When a neutral P vacancy in InGa3PAs3 [Pmm2] (32-atom cell) is calculated with HSE06, the computed maximum bandgap in the neighbourhood of the Fermi energy is 0.682 eV, the computed gap between the highest occupied and lowest unoccupied levels is 0.000 eV, the net magnetic moment of the simulation cell (spin only) is 1 Bohr magnetons and the maximum atom-resolved spin moment is 0.112 Bohr magnetons.
When SiC2N4 [Pn-3m] is calculated with r²SCAN+rVV10, the computed maximum bandgap in the neighbourhood of the Fermi energy is 4.801 eV and the computed gap between the highest occupied and lowest unoccupied levels is 4.801 eV.
When a neutral nitrogen self-interstitial (N_{i}) in Al2NP [Pmn21, no. 31] (32-atom cell) is calculated with HSE06, the computed maximum bandgap in the neighbourhood of the Fermi energy is 0.772 eV and the computed gap between the highest occupied and lowest unoccupied levels is 0.000 eV.
When a selenium substitutional on oxygen (Se_{O}) (3-fold site) in hafnium niobium oxide HfNb3O6 [R-3, no. 148] (1 in 24) is calculated with HSE06, the computed maximum bandgap in the neighbourhood of the Fermi energy is 1.857 eV and the computed gap between the highest occupied and lowest unoccupied levels is 1.857 eV.